Simulation summary

[r²SCAN] HfO2 (polar orthorhombic Pca2₁) doped with Ho on 12.5% of the cation sublattice and charge-balanced by vacancies on 3.12% of O sites, stress-free, one quasi-random Hf28Ho4O62 cell, single domain, axis 1 the long one and 3 along the polarization as counted from fluorite (remark: not checked against measurements): elastic stiffness C11 = 339 GPa, elastic stiffness C22 = 383 GPa, elastic stiffness C33 = 388 GPa, elastic stiffness C23 = 131 GPa, elastic stiffness C13 = 110 GPa, elastic stiffness C12 = 141 GPa